Calculated properties

| formula | symmetry | case | method | remark | result |
|---|---|---|---|---|---|
| nitrided SiO₂/4H-SiC (polar faces) | - | O atom (bonded to 3 Si at 1.76 to 1.79 Å; 4.5 Å from the defect's centre; 5.4 Å into the amorphous SiO2 from the interface at the Si face (0001) of 4H-SiC) at an O vacancy (charge +2; 2.3 Å into the amorphous SiO2 from the interface at the C face (000-1) of 4H-SiC) in a stack | PBEsol ΔSCF on HSE06 geometries | atoms' shifts narrowly missed their lab check; one small model of the interface; not converged with the cell's size | E_B − ⟨E_B⟩ for O 1s (average taken inside the amorphous SiO₂ without the defect) 3.17 eV; initial-state O 1s CLS vs. the mean line of the defect-free a-SiO₂ interior 3.52 eV |
| interstitial H in amorphous InGaZnO4 (cooled at 270 K/ps) | - | - | HISS | a learned potential made the glass; not checked against measurements; some of its traps are shallow in r2SCAN, and may ionise in a larger cell | site-to-site standard deviation of the +1/-1 thermodynamic transition level, allowing any energy-lowering hop in each charge state 0.25 eV |
| reaction H2* + O* → OH* + H* on Si-terminated Mo3Si(110) precovered with 14.8 Si per nm² | - | 1.35 nm² cell | harmonic transition-state theory on RPBE//rev-vdW-DF2 | the surface itself rearranges; the layer has a lower arrangement that the search missed; the barrier may be too high, as the path starts above the reactants' lowest state; a lower path, on which other bonds change too, may exist | log10 k_fwd (s⁻¹ per site, unit coverages) at 200 °C -12.5; log10 k_fwd (s⁻¹ per site, unit coverages) at 300 °C -8.8; log10 k_fwd (s⁻¹ per site, unit coverages) at 400 °C -6.2; log10 of the site-normalized backward rate constant in s⁻¹ at unit coverages, 300 °C -3.4 |
| substrate-free ZrO₂ film with a thickness of 6 cation layers, cut parallel to the (010) plane of the polar Pca21 crystal | - | polar axis c, with 3 H2O taken up on each face per 27 Å² cell | r²SCAN on r²SCAN+rVV10 geometries | the same calculation in r2SCAN+rVV10 missed its lab check; the bare film is only metastable | ΔE_ads per H₂O vs. the bare slab (exothermic if negative) -1.323 eV |
| (101) face of α-cristobalite SiO₂ carrying 4.9 NH₂ per nm² | - | etch step (*O)3SiF + H2O(g) → (*O)2SiF(OH) + *OH (H2O breaking the Si-O back bond), 1.63 nm² cell | RPBE//r²SCAN+rVV10 | r2SCAN+rVV10 missed its lab check on barriers; the surface is metastable, as it has a lower form | E_a (from the adsorbed state) 1.60 eV; energy of the transition state with respect to the infinitely separated reactants 1.38 eV; reverse barrier height 1.12 eV |
| In-Ga-Zn oxide (amorphous, 1:4:1 metal atomic ratio) | - | O atom (bonded to 2 Ga and 1 Zn; to 1 In, 1 Ga and 1 Zn without the defect; 2.60 Å from the defect) at interstitial H (charge -1; as H on metal; nearest metals Zn at 1.8 Å, In at 1.9 Å, Ga at 2.9 Å, Zn at 2.9 Å and In at 3.1 Å) | DFT (r2SCAN) | not checked against measurements; a learned potential made the glass; usually not the lowest form at this charge; without the cell's charged background, about 0.2 eV higher per unit of positive charge; with the core hole its sign may differ | O 1s BE shift (initial state only) vs. mean O BE of the defect-free film -0.71 eV; initial-state O 1s core-level binding energy shift relative to the same atom in the defect-free structure -0.32 eV |
| bare C54-TiSi2(001) | - | Ti atom (bonded to 4 Br, and to 2 Si and 2 Ti of the surface) of intact adsorbed TiBr4, coverage 0.64 per nm² | r²SCAN ΔSCF on r²SCAN+rVV10 geometries | its lab check passed, but had no case like this; the thin slab distorts; the surface is metastable, as it has a lower form; partly dissociated, with a bond stretched by over 18%; its calibration, in a metal, may not carry over; less sure for a transition metal in a compound | Ti 2p3/2 binding energy (referenced to the Fermi level, calibrated to one measured line) 454.34 eV |
| W-doped InGaZnO₄ (R3m, 6.25% of Ga sites, 7.7×10²⁰ cm⁻³) | - | crystal with Ga and Zn in separate layers, periodic array of neutral dopants, at the undoped r2SCAN lattice, site symmetry 3m, no spin-orbit coupling | DFT (r2SCAN) | not checked against measurements; another form is close in energy, and other methods may prefer it | E_F − E_C 0.980 eV |
| hydroxylated α-Al2O3(0001), with 15.3 bridging OH per nm² | - | C atom (in C4H10AlO3; bonded to 3 H and C) of the adsorbed product of the step O-AlEt2* + O3 → O-AlEt(CH2CH2-OOOH)* (earlier: AlEt3 monomer binds at O-H and loses Et as C2H6), coverage 0.73 per nm² | PBEsol ΔSCF on r²SCAN+rVV10 geometries | not checked against measurements; the product may have lower forms | shift in carbon 1s binding energy from that of carbon bonded to 3 H and one C in the gas-phase AlEt3 monomer -1.78 eV |
| gaseous B(CF3)Cl2 | - | name: dichloro(trifluoromethyl)borane | G0W0@ωB97X-D3(BJ)//ωB97X-D3(BJ) | - | binding energy of occupied level 7, counted from the highest, with levels of like energy grouped 15.6 eV; binding energy of occupied level 8, counted from the highest, with levels of like energy grouped 16.0 eV; binding energy of occupied level 9, counted from the highest, with levels of like energy grouped 16.1 eV; binding energy of occupied level 10, counted from the highest, with levels of like energy grouped 17.0 eV; binding energy of occupied level 11, counted from the highest, with levels of like energy grouped 17.5 eV |
| beta-Ga₂O₃ | C2/m, No. 12 | complex of Zr at the Ga position and Be at the Ga position, charge +1, spin 1/2, on the Ga site with 4 O at a mean 1.84 Å and the Ga site with 6 O at a mean 2.00 Å, about C1 symmetry, nucleus: Ga with 6 O at 1.92 to 2.11 Å, 2.11 Å from the atom with the most spin | DD-PBE0 on HSE06 geometries | the isotropic part lacks core polarization | Fermi contact term for ⁶⁹Ga -45.4 MHz; ⁶⁹Ga anisotropic hyperfine parameter b (A∥ = a + 2b) -0.81 MHz |
| thermal ALD of Rh on Rh(100) from Rh(acetylacetonate)(CO)₂, followed by NH₃ | - | doses: 10 Pa for 2 s then 100 Pa for 10 s, with 5 s purges, acac: acetylacetonate | a mean-field microkinetic model on r²SCAN+rVV10//rev-vdW-DF2 (worse than guessing on published processes) | this model missed its lab check; the model has no sink for the precursor's carbon, so any that stays limits growth; saturation is unsure, as dense layers rebuild the surface; no growth of Rh, with solid C favoured; that may be false, as this functional puts deposition too far uphill | net per-cycle Rh growth at 100 °C 0.0056 atoms/nm²; net per-cycle Rh growth at 200 °C 0.00 atoms/nm²; net per-cycle Rh growth at 300 °C 0.00 atoms/nm²; net per-cycle Rh growth at 400 °C 0.096 atoms/nm² |
| reaction Mo((CH3)3CN)2(N(CH3)2)2(g) + 2 SiH4(g) → MoSi2(s) + 2 CH3C(CH2)CH3(g) + 4 HCN(g) + 9 H2(g) | - | - | rev-vdW-DF2 | this method missed its lab check, putting depositions too far uphill | reaction energy without zero-point or thermal corrections 7.10 eV; Gibbs free energy of reaction at 200 °C and 1 bar partial pressure of each gas -2.21 eV; Gibbs free energy of reaction at 300 °C and 1 bar partial pressure of each gas -3.82 eV; Gibbs free energy of reaction at 400 °C and 1 bar partial pressure of each gas -5.45 eV |
| α-GaN | - | complex of Si at the Ga position and Cd at the Ga position, charge 0, atom: Si with 4 N at 1.73 to 1.79 Å, part of the defect | PBEsol ΔSCF on r²SCAN geometries | such values missed their lab check; the frozen core may make Si's shifts 10 to 20% too large | Si 2p binding energy minus that of silicon substituting for gallium in charge state +1 -0.53 eV |
| m-HfO₂ | - | complex of Ta at the Hf position and Ca at the Hf position, charge -2, spin 1/2, about C1 symmetry | DD-PBE0 on HSE06 geometries | - | total spin population on the Ca atoms 0.00 electrons; total spin population on the Hf atoms 0.09 electrons; total spin population on the O atoms 0.26 electrons; total spin population on the Ta atoms 0.66 electrons |
| CaTiO₃ in the perovskite structure with 4 Na and 4 Nb substituting for Ca and Ti, respectively, per 8 f.u. | - | one quasi-random cell, stress-free, space group P1, pseudocubic axes a ≤ b ≤ c | DFT-PBEsol | the same calculation in r2SCAN+rVV10 missed its lab check; the perovskite cell's tilts and polarity may come from its cation order; the cell is polar, so this may be a frozen ferroelectric's response | soft-mode wavenumber along a 70 cm⁻¹; soft-mode frequency along the b axis 66 cm⁻¹; soft-mode wavenumber along c 79 cm⁻¹; ratio of the soft-mode dielectric strength to the ionic permittivity along a 0.15; soft-mode fraction of the ionic dielectric tensor component ε_ion,bb 0.28; relative contribution of the soft mode to the lattice dielectric constant along c 0.39 |